Computed values

With HSE06 hybrid DFT, we obtain for the carbon-hydrogen pair (C(Si)–H(i)) in Si (silicon) (charge 0, spin 1/2, about C3v symmetry, nucleus: Si with 4 Si at 2.35 to 2.36 Å, 5.68 Å from the atom with the most spin, mean of 3 alike) (remark: the isotropic part lacks core polarization) a Fermi-contact hyperfine coupling a for silicon-29 of -24.3 MHz and an anisotropic ²⁹Si hyperfine constant b (A∥ = a + 2b) of -2.31 MHz.
Calculations on a carbon vacancy defect in 4H-silicon carbide in P6_3mc (4H polytype, charge +1, spin 1/2, on the quasi-cubic site of C, about Cs symmetry, nucleus: Si with 3 C at 1.86 to 1.90 Å, 3.24 Å from the atom with the most spin, mean of 2 alike) with DD-PBE0 on HSE06 geometries (remark: the isotropic part lacks core polarization) yield a Fermi-contact hyperfine coupling a for silicon-29 of -118 MHz and an anisotropic ²⁹Si hyperfine constant b (A∥ = a + 2b) of -15.5 MHz.